Simulation summary

cubic Co3Mn (space group Fm-3m), double counting: fixed, bands: pbesol, kelvin: 600
functional: PBEsol+DMFT at 600 K with a fixed double counting
percentage of magnetic-ion-derived states at the poorer edge of the DMFT gap E_g, reported as 0 if E_g is zero or set by a wide band: 0.00 %
mean long-time local moment on manganese in dynamical mean-field theory: 3.21 Bohr magnetons